Crystal & Case & Theory & Remark & C_Q (e²qQ/h) of ¹⁷O [MHz] \\
\hline
InGaZnO$_{4}$ in a low-density amorphous state at 5.24 g/cm³ & O atom (bonded to 1 In, 1 Ga and 2 Zn; 3.52 Å from the defect) at an O vacancy (charge 0; the missing O was bonded to 1 Ga and 2 Zn; nearest metals Ga at 1.6 Å, Zn at 1.7 Å, Zn at 2.1 Å, Zn at 2.9 Å and Ga at 3.0 Å) & LAK on r²SCAN geometries & such values missed their lab check; a learned potential made the glass; includes a lasting rearrangement of the glass & 1.15 \\